Ho1 N5 Y4 (space group #139) | r²SCAN (remark: 4f levels left out) | calculated bandgap energy 0.55 eV
Ba2 Ga6 Pd1 Ru1 (space group #166) | r²SCAN | formation energy per atom -0.53 eV atom⁻¹
F5 Fe1 Sr1 (space group #71) | r²SCAN+U | DOS effective mass md* of the conduction band 38 mₑ | conduction-band effective DOS at 300 K 5.8e+21 per cm³ | gap to the next-higher conduction band in the same spin channel 0.11 eV | hole effective mass mp* 2.4 mₑ | valence-band density-of-states effective mass 10 mₑ | effective density of states for holes at T = 300 K 8.3e+20 per cm³
Eu1 Li2 Se4 Si1 (space group #121) | r²SCAN shifted to the HSE06 gap | long-wavelength index of refraction 2.19 | clamped-ion dielectric permittivity ε(∞) 4.80 | refractive index at 589 nm 2.28 | Δn(λ → ∞) 0.021 | birefringence at 589 nm 0.024 | photon energy at which the direct absorption coefficient reaches 1 μm⁻¹ 2.92 eV
Ni4 Si4 Y3 (space group #71) | r²SCAN | g(EF) 0.54 per eV per atom
Ag2 La3 Pd1 (space group #65) | r²SCAN | orbital-resolved DOS at EF for La 5d (eV⁻¹ per La atom) 1.09 | orbital-resolved DOS at EF for La 4f (eV⁻¹ per La atom) 0.13 | orbital-resolved DOS at EF for Pd 4d (eV⁻¹ per Pd atom) 0.19 | orbital-resolved DOS at EF for Ag 4d (eV⁻¹ per Ag atom) 0.071
Ag2 F11 Sr1 (space group #140) | r²SCAN | cell volume per atom 15.5 Å3/atom
Cu6 Ge1 Zn5 (space group #10) | r²SCAN | interband contribution to ε2 at 3 eV 11 | interband contribution to ε2 at 5 eV 6.7
Cd1 F6 K1 Rb2 (space group #14) | r²SCAN | mean atoms-in-molecules (AIM) basin volume for Rb 27.0 Å^3 | mean atoms-in-molecules (AIM) basin volume for K 18.3 Å^3 | mean atoms-in-molecules (AIM) basin volume for Cd 12.7 Å^3 | mean atoms-in-molecules (AIM) basin volume for F 17.5 Å^3
Fe1 Li1 Na3 O6 Zn1 (space group #5) | r²SCAN+U shifted to the HSE06 gap | refractive index for 589 nm light polarised at an angle of 12° to the b-axis 1.88 | principal refractive index at 589 nm (axis inclined 30° to c) 2.46 | refractive index at 589 nm in a direction 48° from the a axis 2.93
ScW2Mo8 (space group C2/m) | r²SCAN | closest W–Mo contact distance 2.66 Å | minimum Mo–Mo interatomic distance 2.67 Å | closest Sc–Mo contact distance 2.82 Å
Cr1 Ge1 N1 O1 (space group #26) | r²SCAN | antiferromagnetic ordering temperature 881 K | MFA critical temperature Tc 2390 K | TCW -3050 K | magnon band width 268 meV | maximum magnon velocity 86 km/s